Computed values

a single P adatom on Al(111) by RPBE (remark: not checked against measurements) => Ead, free-atom reference (negative for exothermic adsorption) -4.088 eV
lone Ru adatom on 1.5% biaxially compressed Au(111) by RPBE (remark: the same calculation in r2SCAN+rVV10 missed its lab check on metal adatoms) => Ead, free-atom reference (negative for exothermic adsorption) -2.476 eV
single adatom of Mo on Ta(110) with one quarter of its top-layer sites taken by Ge by RPBE (remark: the same calculation in r2SCAN+rVV10 missed its lab check on metal adatoms; a lower site may have been missed; the adatom is metastable, as it's lower once it enters or rearranges the surface; the clean slab's structure differs between functionals; the added element's arrangement is assumed) => Ead, free-atom reference (negative for exothermic adsorption) -4.772 eV